When HfCo$_{6}$Ga$_{5}$ intermetallic (Cmmm) is calculated with DFT-PBEsol, the volume is 12.1 Å³ per atom.